{"compound": "ordered SbSe₁.₅S₀.₅", "space_group": "Cm, no. 8", "method": "HSE06+D3", "calculated E_gap [eV]": 1.47}
{"compound": "ZrHfCS", "space_group": "R3m, no. 160", "system": "neutral vacancy on the carbon sublattice, 28-atom cell, from the pure elements", "method": "DFT-PBEsol", "E_form [eV]": 3.43}
{"compound": "Pd₁₄TiMg", "space_group": "P4/mmm, no. 123", "system": "neutral magnesium-on-palladium antisite (site 2 of 5), 32-atom cell, from the pure elements", "method": "TM", "remark": "doubtful: it includes the strain energy of another functional's geometry", "E_form [eV]": -1.69}
{"compound": "double perovskite UMgBa₂O₆", "system": "hydrogen incorporated on the oxygen sublattice, 1 in 18", "method": "vdW-DF2", "total spin magnetic moment of the cell [Bohr magnetons]": 1, "largest on-site spin moment [Bohr magnetons]": 0.563}
{"compound": "Ni₂Fe(110) slab", "space_group": "I4/mmm, no. 139", "system": "7.0 Å film", "method": "DFT-PBEsol", "γ_surf [J/m²]": 2.72}
{"compound": "BiAuSr", "space_group": "F-43m, no. 216", "method": "AM05", "density of electronic states g(E) within roughly 0.4 eV on either side of the Fermi level [states/eV per atom]": 0.157}
{"compound": "Na₃BrI₂(010) slab", "space_group": "Immm, no. 71", "system": "9.4 Å film", "method": "MACE-MPA-0 (machine-learned potential)", "γ_surf [J/m²]": 0.10}
{"compound": "Cd3S2Se", "space_group": "Fdd2", "system": "(010) surface, 12.5 Å film", "method": "HSE12", "calculated E_gap [eV]": 2.62}
{"compound": "MoReV₂S₈", "space_group": "Pmm2, no. 25", "method": "PBEsol+DMFT", "long-time d-shell moment in the paramagnet (maximum over sites) [Bohr magnetons]": 0.274, "largest equal-time local magnetic moment of any d shell [Bohr magnetons]": 1.786}
{"compound": "ZrTaSe4", "space_group": "P-3m1", "system": "S substituting for Se (next to 3 Ta), 1 in 16", "method": "r2SCAN+D3(BJ)", "ΔE_sub [eV]": -0.41}
{"compound": "SnMgSi₂O₆(001) slab", "space_group": "C2/c, no. 15", "system": "10.3 Å film", "method": "DFT-PBEsol", "calculated E_gap [eV]": 2.87}
{"compound": "ordered Cd₀.₂Hg₀.₆Zn₀.₂Se", "space_group": "Imm2, no. 44", "system": "chlorine incorporated on the selenium sublattice (site 4 of 5), 1 in 15", "method": "DFT-HSE06", "remark": "doubtful: it includes the strain energy of another functional's geometry", "ΔE_sub [eV]": 0.24}
{"compound": "trirutile Bi₂MgO₆", "system": "tantalum incorporated on the bismuth sublattice, 1 in 8", "method": "DFT-HSE06", "remark": "doubtful: it includes the strain energy of another functional's geometry", "ΔE_sub [eV]": -7.67}
{"compound": "ordered RuGe₀.₂₅Si₀.₇₅", "space_group": "P4/mmm, no. 123", "system": "gallium incorporated on the germanium sublattice, 1 in 4", "method": "BEEF-vdW", "density of electronic states g(E) within roughly 0.4 eV on either side of the Fermi level [states/eV per atom]": 0.187}
{"compound": "BaBF₅(100) slab", "space_group": "Pmn2₁, no. 31", "system": "5.0 Å film", "method": "DFT-r2SCAN", "γ_surf [J/m²]": 0.30}
{"compound": "Zn7S3Te2Se2", "space_group": "Imm2", "method": "vdW-DF3-opt2", "remark": "doubtful: it includes the strain energy of another functional's geometry", "heat of formation [eV atom⁻¹]": -0.65}
{"compound": "rock-salt zirconium mononitride", "space_group": "Fm-3m, no. 225", "method": "optB88-vdW", "density of electronic states g(E) within roughly 0.4 eV on either side of the Fermi level [states/eV per atom]": 0.322}
{"compound": "In3AlN3P", "space_group": "Cm", "system": "(010) surface, 10.7 Å film", "method": "DFT-PBEsol", "calculated minimum vertical band gap [eV]": 0.564}
{"compound": "Bi₅La₃Mg", "space_group": "P6₃/mcm, no. 193", "system": "germanium incorporated on the bismuth sublattice (8-fold site), 1 in 20", "method": "DFT-HSE06", "density of electronic states g(E) within roughly 0.4 eV on either side of the Fermi level [states/eV per atom]": 0.506}
{"compound": "HfWC", "space_group": "P31m", "system": "Nb substituting for W, 11.1% Nb", "method": "DFT (LDA)", "density of electronic states g(E) within roughly 0.4 eV on either side of the Fermi level [states/eV per atom]": 0.510}
{"compound": "Al₅Ta₄", "space_group": "I4/mmm, no. 139", "system": "neutral hydrogen interstitial, 27-atom cell, Ta-rich", "method": "DFT-HSE06", "remark": "doubtful: it includes the strain energy of another functional's geometry", "E_form [eV]": 0.23}
{"compound": "LaCo2Ga5", "space_group": "Immm", "system": "(010) surface, 6.8 Å film", "method": "DFT-PBEsol", "density of electronic states g(E) within roughly 0.2 eV on either side of the Fermi level [states/eV per atom]": 0.478}
{"compound": "Cu2ZnSiS2Se2", "space_group": "C2", "method": "N12", "calculated maximum gap around the Fermi energy [eV]": 1.102, "calculated energy gap between occupied and unoccupied states [eV]": 1.102}
{"compound": "ScRh3C", "space_group": "Pm-3m", "system": "Ti substituting for Sc, 1 in 8", "method": "DFT-PBEsol", "remark": "doubtful", "ΔE_sub [eV]": 1.31}